DFT results

## a free-standing (-111) film of 6 cation layers cut from monoclinic (P21/c) ZrO2, bare, doped with 1 Ge for Zr per 44 Å² cell, dopants in the second cation layer
r²SCAN+rVV10 results
remark: not checked against measurements
mean effective co-ordination number of germanium: 5.5
mean distance from Ge to its bonded neighbours: 1.922 angstrom
mean Bader charge qB of germanium: 2.49 e
mean change in the vectors of bonds distant from the dopant sites: 0.04 angstrom

## isolated slab with 6 metal-atom layers built from bulk ferroelectric Pca21 Hf0.5Zr0.5O2 in the (001) orientation, polar axis c, Hf and Zr in alternate planes, 1×2 cell, with 2 × (OH⁻ added on the positive face and H⁺ added on the negative face), doped with 1 Ge for Hf per 53 Å² cell, dopants in the outermost cation layer at the polarization's negative face
r²SCAN+rVV10 results
remark: not checked against measurements; includes a lasting rearrangement of the host
mean effective co-ordination number of germanium: 4.0
mean distance from Ge to its bonded neighbours: 1.762 angstrom
mean Bader charge qB of germanium: 2.45 e
mean change in the vectors of bonds distant from the dopant sites: 0.01 angstrom